Calculated properties

Q: What does DFT-LDA give for rhombohedral BiFeO3 [R3c, No. 161] (remark: not the ground state)?
A: The net moment is 0.7 μB/atom.
In experiments on BiFeO3 (perovskite), the saturation moment per atom is 0.01 μB (in a saturating field, 5 K, weak ferromagnetism of canted antiferromagnet, epitaxial film, SQUID magnetometry).

Q: What does DFT (PBE) give for tetragonal Sc11VAs4P4 [P4/m, No. 83]?
A: The net moment is 0.1 μB/atom.

Q: What does DFT (PBE) give for V4Au2Sn2Si5 [C2/m]?
A: The net moment is 0.0 μB/atom.

Task: estimate the LDA+U result for rhombohedral Cu2MgMn3O8 [R-3m, No. 166].
Answer: net moment 0.6 μB/atom
As measured, CuMg0.5Mn1.5O4 (alloy, spinel, Fd-3m) has a saturation moment per atom of 0.399 μB (4.2 K, treated at 900 C in O2, furnace cooled).